{"compound": "amorphous InGaZnO4", "system": "In atom (bonded to 5 O; to 6 O without the defect; 2.43 Å from the defect) at an O vacancy (charge +2; the missing O was bonded to 2 In and 2 Zn; nearest metals Zn at 2.2 Å, In at 2.4 Å, In at 2.4 Å, Ga at 3.0 Å and Zn at 3.5 Å)", "method": "r2SCAN", "remark": "such values missed their lab check, which had only other elements; a learned potential made the glass; includes a lasting rearrangement of the glass", "¹¹⁵In NMR quadrupolar coupling parameter C_Q [MHz]": 161, "ηQ": 0.17}